* clean (0001) face of Al2O3 in the alpha phase, Al atom (in CH3Al; bonded to C, and to 3 O of the surface) of reacted AlHMe2 (split into CH3Al (on O), H (on Al) and CH3 (on Al)), coverage 0.73 per nm²: r2SCAN ΔSCF on r2SCAN+rVV10 geometries (remark: its lab check passed, but had no case like this; other products may be lower) Al 2p3/2 relative binding energy (substrate line set to zero) 0.18 eV, initial-state term of ΔEB(Al 2p3/2) relative to the substrate line -0.08 eV, core-hole screening contribution to the Al 2p3/2 BE shift relative to the substrate signal 0.26 eV